r2SCAN+rVV10 gives Nb2Mn3Si [R-3m] a formation enthalpy of -0.35 eV/atom.

r²SCAN gives ErAl2 [P6/mmm] (remark: doubtful) a formation enthalpy of -0.54 eV/atom.

PBEsol predicts that CGe3Si8 [P3m1] has a formation enthalpy of 0.19 eV/atom.

r2SCAN+D3(BJ) predicts that BaMgSe2O6 [R-3] has a formation enthalpy of -1.94 eV/atom.

r²SCAN gives InAl5P4As2 [P3m1] a formation enthalpy of -0.63 eV/atom.

HSE06 gives Ca2LaAlN [P4/mmm] a formation enthalpy of -0.64 eV/atom.

MACE-MPA-0 (machine-learned potential) predicts that CsTiO6I [P312] has a formation enthalpy of -1.71 eV/atom.

LDA predicts that La3As2S [Immm] (remark: doubtful: it includes the strain energy of another functional's geometry) has a formation enthalpy of -1.81 eV/atom.

r²SCAN predicts that LaPdNiZn [R3m] has a formation enthalpy of -0.54 eV/atom.

LDA gives TiZrTaS6 [P3m1] (remark: doubtful: it includes the strain energy of another functional's geometry) a formation enthalpy of -1.39 eV/atom.

AM05 gives Mo2Cu3Ag3 [Amm2] (remark: doubtful: it includes the strain energy of another functional's geometry) a formation enthalpy of 0.61 eV/atom.

HSE06 gives CdPbSSe [P-6m2] a formation enthalpy of -0.55 eV/atom.

vdW-DF2 predicts that Ba2PbGeO6 [P21] has a formation enthalpy of -2.21 eV/atom.

PET-OMat-S (machine-learned potential) predicts that Ga5N4As [Imm2] has a formation enthalpy of -0.31 eV/atom.

optB88-vdW gives Rh2ZnIn [P4/mmm] a formation enthalpy of -0.39 eV/atom.

MACE-MPA-0 (machine-learned potential) gives GeO2 [Pa-3] a formation enthalpy of -1.56 eV/atom. As measured, GeO2 (amorphous) has a formation enthalpy of -128.3 kcal/mol (298 K, glass).

r2SCAN+SOC gives ZrAsSe [Immm] a formation enthalpy of -1.29 eV/atom.

PBEsol gives Sr6As3I2Cl [C2/m] a formation enthalpy of -1.58 eV/atom.

LDA predicts that W4S5Se3 [P3m1] (remark: doubtful: it includes the strain energy of another functional's geometry) has a formation enthalpy of -0.82 eV/atom.

rSCAN predicts that Cd4Se2STe [Cmmm] (remark: doubtful: it includes the strain energy of another functional's geometry) has a formation enthalpy of -0.56 eV/atom.

PBEsol gives Cu2SnSiAs4 [I-42m] a formation enthalpy of 0.02 eV/atom.

PET-MAD-S 1.6 (machine-learned potential) predicts that Sr4Mg2Sb3As [Cm] has a formation enthalpy of -1.17 eV/atom.

r2SCAN+rVV10 gives CdZn4S4Te [R3m] a formation enthalpy of -0.83 eV/atom.

PET-OMat-S (machine-learned potential) gives Hf4NbWAl6 [C2/m] a formation enthalpy of -0.27 eV/atom.

MS0 predicts that Ba2HfPtO6 [Fm-3m] has a formation enthalpy of -2.66 eV/atom.

SevenNet-l3i5 (machine-learned potential) gives W2RuIr [I4/mmm] a formation enthalpy of -0.14 eV/atom.

HSE06 predicts that TaCuAl4 [P4/mmm] (remark: doubtful: it includes the strain energy of another functional's geometry) has a formation enthalpy of 0.10 eV/atom.

LDA predicts that IrCuAl2 [Fm-3m] has a formation enthalpy of -0.60 eV/atom.

PBEsol predicts that YTiPO [P4/nmm] has a formation enthalpy of -2.18 eV/atom.

MS-PBEl predicts that Mg6ZnSi [Pm-3] has a formation enthalpy of 0.05 eV/atom.

WC predicts that Sr2WAlO6 [Fm-3m] has a formation enthalpy of -2.83 eV/atom.

PET-MAD-S 1.6 (machine-learned potential) predicts that Ta2Ru [P-3m1] has a formation enthalpy of -0.28 eV/atom.